Mg2MnB6 in C2/m by GGA-PBE -> formation energy -0.15 eV atom⁻¹
Ta3VO8 in Cmmm, neutral O vacancy (site 1 of 3), 24-atom cell by WC -> electronic density of states near the Fermi level (within about 0.4 eV) 0.349 states/eV per atom, spin polarization around the Fermi energy 35.81 %, total magnetization of the cell 5.704 Bohr magnetons, highest spin moment of any atom 2.215 Bohr magnetons
(010)-oriented Hg3Cd2Se2Te3 surface in Cm, No. 8, 4.6 Å film by PBE+D4 (remark: doubtful: it includes the strain energy of another functional's geometry) -> surface energy 0.28 J m⁻²
FeB-type TiSi in Pnma, (001) surface, 10.0 Å film by GGA-PBE -> electronic density of states near the Fermi level (within about 0.2 eV) 0.870 states/eV per atom
HfSnS4 in Imma, neutral S vacancy (next to 1 Hf and 2 Sn), 24-atom cell, from the pure elements by RPBE (remark: doubtful: it includes the strain energy of another functional's geometry) -> formation energy 0.90 eV
(100)-oriented matlockite-type SrFCl surface, 4.2 Å film by vdW-DF2 -> ionization potential 7.88 eV
(010)-oriented AlScIn2N4 surface in Cm, No. 8, 8.6 Å film by r²SCAN -> ionization potential 5.00 eV
CrMnSb2 in Pnnm by BLYP (remark: doubtful: the average over energy may be far from the value at the Fermi level itself, and can even change the other way) -> spin polarization around the Fermi energy -14.90 %